crystal	space group	case	functional	N(E) within ~0.4 eV of E_F [states/eV per atom]
tetragonal BaLaTi2O6	P4/mmm	Sr_{Ba}, 1 in 4	HSEsol	0.209